First-principles data

compound	case	theory	remark	infrared intensity gained (per cell, as that of one line of the same height) [km/mol]
α-cristobalite SiO2(101) with 4.9 single silanols per nm²	gain peak (mostly the antisymmetric N-C stretch of CH3 bonded to N) in the infrared difference spectrum (after less before, reacting groups only, field normal to the surface, 20 cm-1 line width) of the step Mg-O-H* + Hf(NMe2)4 → Mg-O-Hf(NMe2)3* + HNMe2 (earlier: MgCp2 binds at O-H and loses Cp as CpH, then H2O replaces the grafted group's Cp with OH, releasing CpH), 1.6 nm² cell	r²SCAN+rVV10	not checked against measurements; other bonds also changed, which the equation doesn't show; the product may have lower forms	62
β-Si3N4(0001) with OH and NH coverages of 6.0 and 6.0 nm⁻²	gain peak (mostly the N-H stretch of hydrogen-bonded NH bonded to two Si) in the infrared difference spectrum (after less before, reacting groups only, field normal to the surface, 20 cm-1 line width) of the step O-H* + Hf(NMe2)4 → O-Hf(NMe2)3* + HNMe2, 1.5 nm² cell	r²SCAN+rVV10	not checked against measurements; the product may have lower forms	53
hydroxylated α-Al2O3(1-102) (4.1 terminal OH/nm², 4.1 bridging OH/nm²)	gain peak (mostly the antisymmetric deformation of CH3 bonded to Si) in the infrared difference spectrum (after less before, reacting groups only, field normal to the surface, 20 cm-1 line width) of the step O-H* + SiMe3(NMe2) → O-SiMe3* + HNMe2, 1.2 nm² cell	r²SCAN+rVV10	not checked against measurements; the product may have lower forms	5.1
hydroxylated MgO(111), with 13.1 bridging OH per nm²	gain peak (mostly the C-H stretch of CH3 bonded to N; the 3rd highest in wavenumber of 3 such) in the infrared difference spectrum (after less before, reacting groups only, field normal to the surface, 20 cm-1 line width) of the step O-H* + Hf(NMe2)4 → O-Hf(NMe2)3* + HNMe2, 0.9 nm² cell	r²SCAN+rVV10	not checked against measurements; the product may have lower forms	8.5
HfO2 (amorphous, surface OH: 6.7 nm⁻²)	gain peak (mostly the O-H stretch of weakly hydrogen-bonded OH bonded to two Hf) in the infrared difference spectrum (after less before, reacting groups only, field normal to the surface, 20 cm-1 line width) of the step O-H* + O-HfCl3* → (O)2HfCl2* + HCl (earlier: HfCl4 binds at O-H and loses Cl as HCl), 1.2 nm² cell	r²SCAN+rVV10	not checked against measurements; one small patch, and a learned potential made the glass; the product may have lower forms	76
Si(100)-(2×1), with one NH2 and one H on each dimer, and every NH2 on the same side of the row	gain peak (mostly the symmetric N-H stretch of NH2 bonded to Si) in the infrared difference spectrum (after less before, reacting groups only, field normal to the surface, 20 cm-1 line width) of the step N-H* + SiMe3(NMe2) → N-SiMe3* + HNMe2, 1.2 nm² cell	r²SCAN+rVV10	not checked against measurements; the product may have lower forms	1.2
bare Ru(0001)	gain peak (mostly the rock of CH3 bonded to C) in the infrared difference spectrum (after less before, reacting groups only, field normal to the surface, 20 cm-1 line width) of the step ZnEt2 → ZnEt* + Et*, 1.0 nm² cell	r²SCAN+rVV10	not checked against measurements; the product may have lower forms	38
hydroxylated (111) facet of bixbyite-structured Y2O3 with 3.1 bridged OH groups/nm²	gain peak (mostly the O-H stretch of OH bonded to three Y) in the infrared difference spectrum (after less before, reacting groups only, field normal to the surface, 20 cm-1 line width) of the step O-H* + MoO2Cl2 → O-MoO2Cl* + HCl, 1.9 nm² cell	r²SCAN+rVV10	not checked against measurements; the product may have lower forms	11
bare GaN(10-10) surface with no adsorbates	gain peak (mostly the rock of CH3 bonded to N; the 3rd highest in wavenumber of 4 such) in the infrared difference spectrum (after less before, reacting groups only, field normal to the surface, 20 cm-1 line width) of the step Hf(NMe2)4 → Hf(NMe2)3* + NMe2*, 1.0 nm² cell	r²SCAN+rVV10	not checked against measurements; the product may have lower forms	13
bare W(110)	gain peak (mostly the antisymmetric C-H stretch of CH3 bonded to Si) in the infrared difference spectrum (after less before, reacting groups only, field normal to the surface, 20 cm-1 line width) of the step SiMe3(NMe2) → SiMe3* + NMe2*, 1.1 nm² cell	r²SCAN+rVV10	not checked against measurements; the product may have lower forms	3.6
InGaZnO4 (amorphous, surface OH: 6.9 nm⁻²)	gain peak (mostly the O-H stretch of hydrogen-bonded OH bonded to two Zn) in the infrared difference spectrum (after less before, reacting groups only, field normal to the surface, 20 cm-1 line width) of the step O-HfCl3* + H2O → O-HfCl2(OH)* + HCl (earlier: HfCl4 binds at O-H and loses Cl as HCl), 1.2 nm² cell	r²SCAN+rVV10	not checked against measurements; one small patch, and a learned potential made the glass; other bonds also changed, which the equation doesn't show; the product may have lower forms	29
La2O3(0001) (hexagonal, hydroxylated, 10.0 OH/nm²)	gain peak (mostly the O-H stretch of hydrogen-bonded OH bonded to three La) in the infrared difference spectrum (after less before, reacting groups only, field normal to the surface, 20 cm-1 line width) of the step O-H* + O-HfCl3* → (O)2HfCl2* + HCl (earlier: HfCl4 binds at O-H and loses Cl as HCl), 1.2 nm² cell	r²SCAN+rVV10	not checked against measurements; one of several forms of this termination; the product may have lower forms	52
unpassivated Ge(100) reconstructed into asymmetric dimers with p(2×2) periodicity	gain peak (mostly the antisymmetric N-C stretch of CH3 bonded to N; the higher in wavenumber of 2 such) in the infrared difference spectrum (after less before, reacting groups only, field normal to the surface, 20 cm-1 line width) of the step Hf(NMe2)4 → Hf(NMe2)3* + NMe2*, 1.3 nm² cell	r²SCAN+rVV10	not checked against measurements; the product may have lower forms	15
bare Mo(110)	gain peak (mostly the symmetric C-H stretch of CH3 bonded to Al) in the infrared difference spectrum (after less before, reacting groups only, field normal to the surface, 20 cm-1 line width) of the step AlMe3 → AlMe2* + Me*, 1.1 nm² cell	r²SCAN+rVV10	not checked against measurements; the product may have lower forms	9.3